DFT results

r²SCAN gives Sn2MgS4 (space group Fd-3m) a modulus of rigidity of 9 GPa and a Young's modulus (Y) of 25 GPa. r²SCAN gives Ga2Cu3Sc (space group P63/mmc) a modulus of rigidity of 55 GPa and a Young's modulus (Y) of 143 GPa.